Computed values

At the DFT-r2SCAN level, the (100) europium(II) iodide surface (space group Pnma) (film 12.1 angstroms in thickness) shows a surface energy of 0.1 J m-2. According to PET-MAD-S 1.6+D3(BJ) (machine-learned potential), the (11-20) surface of MgCd2STe2 (space group P3m1) (6.6 Å film) has a surface energy of 0.5 J m-2.